(21-34) twinning boundary in the WC-type phase of TaN
functional: PBEsol + Landauer transport
remark: the same calculation in r2SCAN missed its lab check on pure metals' clean boundaries; a lower structure may exist; sensitive to the cell, as the crystal has few channels
specific resistance: 85.6 fΩ m²
mean electron reflection probability: 76.3 %
Landauer conductance per area: 0.008921 ×10¹⁵ S/m²

bare AlN(10-10), band of the Al-O stretch of O bonded to Al and Mo (mixed with the Mo-O stretch of O bonded to Al and Mo; one mode per cell) at the reacting site after the step MoO2Cl2 → MoO2Cl* + Cl*, 0.9 nm² cell
functional: rev-vdW-DF2
remark: the product may have lower forms
mean length of the stretching bonds: 1.772 Å

ZnF2(110) with one added ZnF2 unit, ligand transfer F* + AlCl(CH3)2 → Cl* + AlF(CH3)2, which hands Cl to the added Zn atom (originally bonded to 5 F), 1.65 nm² cell
functional: transition-state theory on HSE06-D3(BJ)//r2SCAN+rVV10
remark: r2SCAN+rVV10 missed its lab check on barriers; a higher saddle may lie on the way; the products lie above the transition state
log10 of the rate constant of crossing the barrier in s⁻¹ (from the adsorbed state, 150 °C): 9.4
log10 of the rate constant of crossing the barrier in s⁻¹ (from the adsorbed state, 250 °C): 10.2
log10 of the rate constant of crossing the barrier in s⁻¹ (from the adsorbed state, 350 °C): 10.7

gas-phase silylation ScCp2Cl + Si2H6 → Sc(SiH3)Cp2 + SiH3Cl
functional: r2SCAN-D4//ωB97X-D3(BJ)
remark: not checked against measurements; the saddle lies below the separated products
activation enthalpy at 298 K (from separated reactants, singlet path): 95.7 kJ/mol